[DFT (PBE)] NaAuTe (P6₃/mmc), Te-site I, 1 out of 8 (remark: doubtful: it includes the strain energy of another functional's geometry): substitution energy = 0.2 eV
[DFT (PBE)] Ga₂Al₂As₃Bi (Pm), As-site P (site 2 of 3), 1 out of 12: substitution energy = 0.0 eV
[r2SCAN meta-GGA] RbAu (Pm3̄m), Au-site Hg, 1 out of 16 (remark: doubtful): substitution energy = 0.0 eV
[DFT-LDA] rock-salt AlAs, As-site Se, 1 out of 27 (remark: doubtful: it includes the strain energy of another functional's geometry): substitution energy = -1.0 eV
[r²SCAN+rVV10] Hf₂Zr₂CN₃ (R3m), N-site B (next to 6 Zr), 1 out of 12 (remark: doubtful: it includes the strain energy of another functional's geometry): substitution energy = 2.6 eV
[rev-vdW-DF2] Pt3Se4Te2 (P3m1), In substituting for Pt (site 3 of 3), 1 in 12: substitution energy = -0.3 eV
[MACE-MPA-0 (machine-learned potential)] Pb₂HfTiO₆ (Amm2), Hf-site Nb, 1 out of 4: substitution energy = 2.7 eV
[DFT (PBEsol)] PbSiC2 (P-4m2), Al substituting for Pb, 1 in 8: substitution energy = -2.4 eV
[DFT (PBEsol)] AgSnSe₂ (R3̄m), Sn-site Sb, 1 out of 7: substitution energy = 0.4 eV
[DFT (PBEsol)] ordered Mg₀.₄Zn₀.₆O (Cm), Zn-site Al (site 3 of 3), 1 out of 9: substitution energy = -2.7 eV
[r2SCAN meta-GGA] GaAl₅N₆ (P31m), N-site Si (site 2 of 3), 1 out of 18: substitution energy = 8.4 eV
[DFT (PBE)] zinc-blende GaAs (F-43m), Cd substituting for Ga, 1 in 16 (remark: doubtful): substitution energy = 1.0 eV
[r2SCAN meta-GGA] In₂GaTe₂Se (P3m1), Ga-site Si, 1 out of 4: substitution energy = 1.1 eV
[r2SCAN meta-GGA] GeSb₂Te₄ (R3̄m), Ge-site Ga, 1 out of 4: substitution energy = -0.5 eV
[PET-OMAD-S (machine-learned potential)] Ag (Fm-3m), Au substituting for Ag, 1 in 27: substitution energy = -0.2 eV
[DFT (PBE)] ScInAl₂N₄ (I4̄), In-site Sn, (001)-oriented, in-plane biaxial strain of -1%, 1 of 4 sites doped (remark: doubtful: it includes the strain energy of another functional's geometry): substitution energy = 1.5 eV